Simulation summary

According to MACE-MPA-0+D3(BJ) (machine-learned potential), Al2ScLaO6 (I-42m, No. 121) has an energy of formation of -3.4 eV per atom.

According to SevenNet-0 (machine-learned potential), TaPb2ScO6 (Pmm2, No. 25) has an energy of formation of -2.4 eV per atom.

At the GGA-PBEsol level, hafnium diselenide (HfSe2) (Pa-3, No. 205) (remark: doubtful: it includes the strain energy of another functional's geometry) shows an energy of formation of -1.0 eV per atom.

At the r2SCAN meta-GGA level, Pt4NaSb2 (R-3m, No. 166) shows an energy of formation of -0.3 eV per atom.

According to GGA-PBE, NbTiBa2O6 (P4/mmm, No. 123) has an energy of formation of -3.0 eV per atom.

At the PET-MAD-S 1.6 (machine-learned potential) level, ordered Hg0.5Zn0.5Se0.5Te0.25S0.25 (P3m1, No. 156) shows an energy of formation of -0.5 eV per atom.

At the GGA-PBE level, Co2TmSi (Pnma, No. 62) shows an energy of formation of -0.5 eV per atom.

At the GGA-PBEsol level, Al4GaInN6 (P3m1, No. 156) shows an energy of formation of -1.1 eV per atom.

According to revTPSS, RuCrCN (P63mc) (remark: doubtful: it includes the strain energy of another functional's geometry) has an energy of formation of 0.2 eV per atom.

At the PET-OMAD-S (machine-learned potential) level, ordered Ge0.25Sn0.75C (Pmm2, No. 25) (remark: doubtful: it includes the strain energy of another functional's geometry) shows an energy of formation of 0.7 eV per atom.

At the GGA-PBE level, V9Co4NiSi8 (Immm) shows an energy of formation of -0.5 eV per atom.

At the r2SCAN meta-GGA level, manganese niobate (MnNb2O6) (P4_2/mnm, No. 136) (remark: doubtful: it includes the strain energy of another functional's geometry) shows an energy of formation of -2.6 eV per atom.